Q: What does r2SCAN meta-GGA give for monazite-type lead selenate?
A: The E_f is -1.0 eV/atom.
Measurements on PbSeO4 (P21/c) find a formation enthalpy of -609.2 kJ/mol (298 K).

Task: estimate the HSE06 hybrid DFT result for Hg₂ZnSe₃ (space group Cc).
Answer: E_f -0.5 eV/atom

Q: What does r2SCAN meta-GGA give for TiVC₂ (space group C2/m)?
A: The E_f is -0.8 eV/atom.

Q: What does r2SCAN meta-GGA give for ZrRhGa (space group P-62m)?
A: The E_f is -0.9 eV/atom.